First-principles data

Crystal & Case & Method & Remark & Result \\
\hline
a shorted capacitor of polar (Pca21) Hf0.5Zr0.5O2 (001) between Mo(110) electrodes & 8 cation planes thick, ordered alloy, bcc Mo strained to fit the film, abrupt single-domain model, polarization counted from cubic fluorite, polarized from bottom to top, with one O vacancy in the outermost layer at the top interface, one per 79 Å², neutral cell & PBEsol on r²SCAN+rVV10 geometries & not checked against measurements & formation energy of a vacancy with respect to O2 at 0 K, without correction 4.02 eV \\
short-circuited Rh(110)/Pca2_1-Hf0.5Zr0.5O2(001)/Rh(110) heterostructure & 8 cation planes thick, ordered alloy, fcc Rh strained to fit the film, abrupt single-domain model, polarization counted from cubic fluorite, polarized from bottom to top, with one O vacancy in the outermost layer at the top interface, one per 79 Å², neutral cell & PBEsol with a finer k-mesh on r²SCAN+rVV10 geometries & not checked against measurements & formation energy of a vacancy with respect to O2 at 0 K, without correction 3.67 eV \\
short-circuited Ru(0001)/Pca2_1-Hf0.5Zr0.5O2(111)/Ru(0001) heterostructure & 6 cation planes thick, ordered alloy, hcp Ru strained to fit the film, abrupt single-domain model, polarization counted from cubic fluorite, polarized from bottom to top, with one O vacancy just above cation plane 4 from the bottom (by its place in the cubic fluorite), on a site that is threefold in the bulk, one per 45 Å², neutral cell & RPBE on r²SCAN+rVV10 geometries & not checked against measurements; an energy is sensitive to spin & formation energy of a vacancy with respect to O2 at 0 K, without correction 5.60 eV \\
a shorted capacitor of polar (Pca21) Hf0.5Zr0.5O2 (001) between Ir(110) electrodes & 8 cation planes thick, ordered alloy, fcc Ir strained to fit the film, abrupt single-domain model, polarization counted from cubic fluorite, polarized from bottom to top, with one O vacancy in the outermost layer at the top interface, one per 79 Å², neutral cell & PBEsol with a finer k-mesh on r²SCAN+rVV10 geometries & not checked against measurements; includes a change in the film far from the defect & formation energy of a vacancy with respect to O2 at 0 K, without correction 3.43 eV \\
ferroelectric orthorhombic (Pca2_1) Hf0.5Zr0.5O2(001) sandwiched between short-circuited Co-terminated CoSi2(001) electrodes & 8 cation planes thick, ordered alloy, fluorite-type CoSi2 strained to fit the film, abrupt single-domain model, polarization counted from cubic fluorite, polarized from bottom to top, with one O vacancy in the outermost layer at the bottom interface, one per 53 Å², neutral cell & RPBE on r²SCAN+rVV10 geometries & not checked against measurements; the electrode is strained by up to 5.1% & formation energy of a vacancy with respect to O2 at 0 K, without correction 3.84 eV \\
short-circuited Ru(0001)/Pca2_1-HfO2(111)/Ru(0001) heterostructure & 6 cation planes thick, hcp Ru strained to fit the film, abrupt single-domain model, polarization counted from cubic fluorite, polarized from bottom to top, with one O vacancy in the outermost layer at the top interface, one per 45 Å², neutral cell & r²SCAN+rVV10 & not checked against measurements & formation energy of a vacancy with respect to O2 at 0 K, without correction 4.19 eV; electrons transferred from defect to bottom-electrode atoms (Bader) -0.01; defect-induced Bader electron gain of the top electrode's own atoms 0.87 \\
a shorted capacitor of polar (Pca21) Hf0.5Zr0.5O2 (001) between Ti-ended TiN(111) electrodes & 8 cation planes thick, ordered alloy, rock-salt TiN strained to fit the film, abrupt single-domain model, polarization counted from cubic fluorite, polarized from bottom to top, with one O vacancy between cation planes 4 and 5 from the bottom, on a site that is threefold in the bulk, one per 79 Å², neutral cell & PBEsol with a finer k-mesh on r²SCAN+rVV10 geometries & not checked against measurements; the film became distorted at an interface & formation energy of a vacancy with respect to O2 at 0 K, without correction 6.37 eV \\
wurtzite Al0.67Sc0.33N(0001) film sandwiched between Si-terminated NiSi2(111) electrodes under short-circuit conditions & 8 cation planes thick, ordered alloy with zigzag chains of the rarer cation, fluorite-type NiSi2 strained to fit the film, abrupt single-domain model, polarized from bottom to top, with one N vacancy in the outermost layer at the bottom interface, one per 83 Å², neutral cell & PBEsol on r²SCAN+rVV10 geometries & not checked against measurements & formation energy of a vacancy with respect to N2 at 0 K, without correction 2.45 eV \\
ferroelectric o-phase (Pca21) Hf0.5Zr0.5O2 (001) layer between two grounded O-terminated RuO2 (100) contacts & 8 cation planes thick, ordered alloy, rutile RuO2 strained to fit the film, abrupt single-domain model, polarization counted from cubic fluorite, polarized from bottom to top, with one O vacancy in the outermost layer at the top interface, one per 79 Å², neutral cell & r²SCAN+rVV10 & not checked against measurements; an energy is sensitive to spin; the film became distorted at an interface & formation energy of a vacancy with respect to O2 at 0 K, without correction 2.92 eV \\
metal-ferroelectric-metal stack of (111)-oriented Pca2_1 Hf0.5Zr0.5O2 and Pt(111) electrodes at zero bias & 6 cation planes thick, ordered alloy, fcc Pt strained to fit the film, abrupt single-domain model, polarization counted from cubic fluorite, polarized from bottom to top, with one O vacancy in the outermost layer at the top interface, one per 45 Å², neutral cell & PBEsol with a finer k-mesh on r²SCAN+rVV10 geometries & not checked against measurements; an electrode reconstructed & formation energy of a vacancy with respect to O2 at 0 K, without correction 2.53 eV \\
ferroelectric o-phase (Pca21) Hf0.5Zr0.5O2 (001) layer between two grounded O-terminated IrO2 (100) contacts & 8 cation planes thick, ordered alloy, rutile IrO2 strained to fit the film, abrupt single-domain model, polarization counted from cubic fluorite, polarized from bottom to top, with one O vacancy in the outermost layer at the bottom interface, one per 79 Å², neutral cell & PBEsol on r²SCAN+rVV10 geometries & not checked against measurements; includes a change in the film far from the defect; the film became distorted at an interface & formation energy of a vacancy with respect to O2 at 0 K, without correction 2.47 eV \\
ferroelectric orthorhombic (Pca2_1) Hf0.5Zr0.5O2(001) sandwiched between short-circuited Si-terminated MoSi2(001) electrodes & 8 cation planes thick, ordered alloy, tetragonal MoSi2 strained to fit the film, abrupt single-domain model, polarization counted from cubic fluorite, polarized from bottom to top, with one O vacancy in the outermost layer at the top interface, one per 53 Å², neutral cell & r²SCAN+rVV10 & not checked against measurements & formation energy of a vacancy with respect to O2 at 0 K, without correction 4.73 eV; electrons transferred from defect to bottom-electrode atoms (Bader) 0.10; defect-induced Bader electron gain of the top electrode's own atoms 0.46 \\